{"formula": "t-HfO2 (112) slab in vacuum (P42/nmc, 8 cation layers)", "case": "indexing cell 3.6 Å × 3.6 Å × 5.2 Å, H2O uptake of 5 per 36 Å² per side", "xc": "PBEsol on r2SCAN+rVV10 geometries", "remark": "the same calculation in r2SCAN+rVV10 missed its lab check; the film left that phase as it relaxed, and what it became depends on the search", "energy change from the bare film (per H2O taken up, negative if favorable) [eV]": -1.354}